First-principles data

We ran HSE on Rb2Si5O11 (C2) and found that its calculated Eg is 6.07 eV. We ran r²SCAN on trigonal AsPRh6Si (#156) and found that its calculated Eg is 0.00 eV. We ran r2SCAN+rVV10 on orthorhombic AgBr2Cs (#63) and found that its calculated Eg is 2.52 eV. When tetragonal BeHN (#129) is calculated with HSE, the calculated Eg is 4.63 eV.